At the optB88-vdW level, monoclinic Ba2SiSe5 (space group Cm, no. 8) shows a cell volume per atom of 31.5 A^3/atom.
At the r2SCAN level, cristobalite-type PNO (space group I2_12_12_1, no. 24) shows a min. optical phonon freq. at Γ (imag. as negative) of 229.1 cm-1, a mean clamped-ion dielectric constant of 3.043 and a polarization-averaged long-wavelength refractive index of 1.744.
According to r2SCAN, tetragonal strontium indium oxide (Sr2In2O5) (space group I-42m, no. 121) has a ΔE_f of -2.27 eV per atom.
At the LDA level, rhombohedral yttrium gallium hydride (YGaH6) (space group R-3m, no. 166) (in the YRhH6 lattice) shows an electronic density of states near the Fermi level (within about 0.2 eV) of 0.104 states/eV per atom.